Computed values

crystal & symmetry & case & functional & remark & result \\
\hline
HfZrO$_4$ & Cmmm & Au interstitial & G0W0 from r²SCAN + r²SCAN relaxation energies & a lower state may be missing; spin-orbit coupling matters here, and is left out; less sure for a partly filled d or f shell; an unsure finite-size correction; the carriers may be the host's own; a charge may not be stable; the host's gap may be too narrow; not converged with the cell's size; not checked against measurements & charge-state transition level (4+/5+) referenced to the VBM 0.74 eV \\
InAl$_7$N$_8$ & Cm & Cl interstitial, alloy with ordered site occupancies & DD-RSH-CAM & a lower state may be missing; not converged with the cell's size; this method missed its lab check & charge-state transition level (1−/1+) referenced to the VBM 3.74 eV; charge-state transition level (1−/1+) under the CBM 1.48 eV \\
monoclinic HfO$_2$ & P2$_1$/c & defect pair of S substituting for O and an O vacancy, 3-fold Hf-coordinated O site (mean distance 2.08 Å) and 3-fold Hf-coordinated O site (mean distance 2.08 Å), total magnetic moment 1 μB for q = -1 and 0 μB for q = -2 & r2SCAN & it has rearranged away from the named sites; one charge is never the lowest (negative U); this method missed its lab check & charge-state transition level (2−/1−) referenced to the VBM 4.53 eV; charge-state transition level (2−/1−) under the CBM 0.06 eV \\
HfSiO4 & I41/amd & interstitial Co & DD-RSH-CAM & a lower state may be missing; less sure for a partly filled d or f shell; this method missed its lab check & charge-state transition level (2+/3+) referenced to the VBM 1.43 eV; charge-state transition level (2+/3+) under the CBM 7.46 eV; charge-state transition level (1+/2+) referenced to the VBM 5.27 eV; charge-state transition level (1+/2+) under the CBM 3.62 eV; charge-state transition level (0/1+) referenced to the VBM 7.50 eV; charge-state transition level (0/1+) under the CBM 1.39 eV \\